Computed values

* cubic Pd4AgSe8 in F-43m, no. 216: DFT-r2SCAN absorption of a small sphere in water (400 to 700 nm) 17 μm²/μm³, absorption of a small sphere in water (700 to 1350 nm) 4.3 μm²/μm³
* trigonal HfGaKCl6 in P-31c, no. 163: r2SCAN+rVV10 volume 29.2 Å³/atom
* orthorhombic AgTl2NaSe2 in Ibam, no. 72: r2SCAN+rVV10 band centre from the valence band top (filled shells, Se 4p) -1.97 eV
* trigonal NpLi2Br6 in P-31c, no. 163: r2SCAN+rVV10 electron effective mass 34.00 m_e
* triclinic C24H26N2O18 in P-1, no. 2: DFT-HSE06 calculated band gap 4.18 eV
* monoclinic AlGaZn in C2/m, no. 12: DFT-r2SCAN quadrupole coupling size (Ga) 10.6 MHz, highest NQR line (Ga) 5.37 MHz, field gradient Vzz (Al) 0.60 ×10²¹ V/m², field gradient's asymmetry (Al) 0.96, quadrupole coupling size (Al) 2.13 MHz, highest NQR line (Al) 0.567 MHz
* hexagonal SnInZr4N2 in P-6m2, no. 187: DFT-r2SCAN permittivity at 633 nm (ε1) 2.2, permittivity at 633 nm (ε2) 21
* Ba2Cu2O5 in Pna21: r2SCAN shifted to the HSE06 gap calculated onset above band gap 0.15 eV, onset of direct absorption at 10 per μm 2.79 eV, direct absorption at 589 nm 0.00 per μm, efficiency of an ideal solar cell 0.5 μm thick by direct absorption 8.1 %
* ZrTe in P-6m2: DFT-r2SCAN reflectance (450 nm) 40 %, reflectance (550 nm) 43 %, reflectance (633 nm) 44 %, reflectance (650 nm) 45 %
* V2IrPd in P4/mmm: DFT-r2SCAN wavelength (dip in reflectance) 480 nm, reflectance (dip in reflectance) 57 %
* trigonal SnAg2Ca3 in P-3m1, no. 164: DFT-r2SCAN elastic constant (C11) 79.0 GPa, elastic constant (C12) 27.2 GPa, elastic constant (C13) 20.8 GPa, elastic constant (C33) 84.6 GPa, elastic constant (C44) 23.1 GPa, elastic constant (C14) -6.5 GPa
* orthorhombic In5Au2Ca in Immm, no. 71: DFT-r2SCAN states at the Fermi level per eV per atom of its element (Ca 3d) 0.19, states at the Fermi level per eV per atom of its element (Au 5d) 0.061, states at the Fermi level per eV per atom of its element (In 5s) 0.092, states at the Fermi level per eV per atom of its element (In 5p) 0.27
* orthorhombic CuPtSr2 in Amm2, no. 38: DFT-r2SCAN plasma frequency 3.77 eV, rms Fermi velocity 5.91 ×10⁵ m/s, resistivity times mean free path 21.9 ×10⁻¹⁶ Ω m², lowest plasma frequency 2.82 eV, highest plasma frequency 4.67 eV, resistivity times mean free path along best axis 14.9 ×10⁻¹⁶ Ω m²
* cubic InPdCu2 in F-43m, no. 216: DFT-r2SCAN electrons per atom (filled shells, In 5p) 2.5, band centre from the Fermi level (filled shells, In 5p) -3.58 eV
* Ni3Cu in Pmm2: DFT-r2SCAN mean interband ε2 from 800 to 2500 nm 42
* monoclinic Ni2Mg3Y2 in C2/m, no. 12: DFT-r2SCAN formation energy -0.23 eV/atom